| Formula | Symmetry | Functional | Shear modulus [GPa] | Young's modulus [GPa] |
|---|---|---|---|---|
| MgSiAsP | No. 9 | r²SCAN+rVV10 | 34 | 89 |
| Ru₃Sr₂O₈ | No. 12 | DFT-r2SCAN | 30 | 85 |
| Sc₅Sb₃Te₂ | No. 71 | r²SCAN+rVV10 | 42 | 106 |
| Zn₃Cu₂Sb₄O₁₆ | No. 1 | r²SCAN+U | 34 | 86 |
| Pd₃Ca₂O₈ | No. 12 | r²SCAN+rVV10 | 46 | 124 |
| NbTa₃C₄ | No. 65 | DFT-r2SCAN | 228 | 558 |
| Sc2ZnS | Cmcm | DFT-r2SCAN | 51 | 129 |
| Zr4SiC3 | P63/mmc | DFT-r2SCAN | 134 | 324 |
| Rb₂Te₂ | No. 189 | DFT-r2SCAN | 6 | 16 |
| LiInTeS | I212121 | r²SCAN+rVV10 | 15 | 40 |
| Rh₃Te₄ | No. 12 | r²SCAN+rVV10 | 42 | 109 |
| Sr2SbH | P4/mmm | r²SCAN+rVV10 | 26 | 63 |